DFT results

amorphous Ga-Zn oxide (Ga:Zn = 5:1), Ga atom (bonded to 4 O at 1.85 to 1.93 Å), defect-free, quenched sample 3 / HSE06 on r2SCAN geometries (remark: such values missed their lab check; a learned potential made the glass) / ⁷¹Ga QCC (C_Q) 26.6 MHz
amorphous In-Ga oxide (In:Ga = 1:5), Ga atom (bonded to 4 O; 3.69 Å from the defect) at an O vacancy holding one H (charge -1; as H on metal; the missing O was bonded to 3 Ga; nearest metals Ga at 1.6 Å, Ga at 1.8 Å, Ga at 2.5 Å, Ga at 3.4 Å and Ga at 3.6 Å) / r2SCAN meta-GGA (remark: such values missed their lab check; a learned potential made the glass; metals trap two of the electrons, and in HSE06 such forms are almost never as stable as charge +1; the sign means little, as η is near 1) / ⁷¹Ga QCC (C_Q) 15.8 MHz / ηQ 0.99
indium gallium oxide (amorphous, 1 In per 2 Ga), Ga atom (bonded to 4 O; 3.18 Å from the defect) at interstitial H (charge +1; as a hydroxyl; nearest metals Ga at 2.5 Å, In at 2.9 Å, In at 2.9 Å, Ga at 3.0 Å and Ga at 3.2 Å) / HSE06 on r2SCAN geometries (remark: such values missed their lab check; a learned potential made the glass; the structure isn't a minimum in HSE06; the sign means little, as η is near 1) / ⁷¹Ga QCC (C_Q) 18.1 MHz
amorphous In-Ga-Zn-O (In:Ga:Zn = 1:4:1), Ga atom (bonded to 4 O; 2.76 Å from the defect) at an O vacancy holding two H (charge +2; as one H on metal and a hydroxyl; the missing O was bonded to 3 Ga; nearest metals Ga at 1.5 Å, Zn at 2.9 Å, Ga at 3.0 Å, Ga at 3.0 Å and Ga at 3.0 Å) / HSE06 on r2SCAN geometries (remark: such values missed their lab check; a learned potential made the glass; includes a lasting rearrangement of the glass) / ⁷¹Ga QCC (C_Q) 27.4 MHz